Calculated properties

[TASK on r2SCAN geometries] ZnSe (F-43m) with P replacing 1.56% of the Se atoms (3.4×10²⁰ cm⁻³), periodically repeated neutral dopants, lattice constants fixed at the undoped r2SCAN values, no SOC (remark: not checked against measurements): EV − EF (undoped host with the same number of holes in jellium) = 0.092 eV
[DFT-r2SCAN] InAlP2 (P-4m2) with Be on 6.25% of the In sites (6.8×10²⁰ cm⁻³), ordered alloy, periodic array of neutral dopants, at the undoped r2SCAN lattice, no spin-orbit coupling (remark: not checked against measurements): Fermi level position below the valence band maximum = 0.198 eV, distance of the Fermi level below the bottom of the conduction band = 2.135 eV
[DFT-r2SCAN] cubic BN (F-43m) with C on 6.25% of the N sites (5.3×10²¹ cm⁻³), periodic array of neutral dopants, at the undoped r2SCAN lattice, no spin-orbit coupling (remark: not checked against measurements; the Fermi level is uncertain): Fermi level position below the valence band maximum = 0.381 eV, distance of the Fermi level below the bottom of the conduction band = 5.037 eV
[LAK on r2SCAN geometries] SiGe (F-43m) with Zn replacing 3.12% of the Ge atoms (7.3×10²⁰ cm⁻³), neutral dopants arranged periodically in an ordered alloy, fixed undoped r2SCAN cell, without spin-orbit interaction (remark: not checked against measurements): EV − EF (undoped host with the same number of holes in jellium) = 0.439 eV